Computed values

At the r2SCAN+rVV10 level, MoAgAsS (P-3m1) shows a total magnetic moment per atom of 0.00 μB per atom.
According to DFT-r2SCAN, LaTiBi (P4/nmm) has a compression modulus of 66 GPa.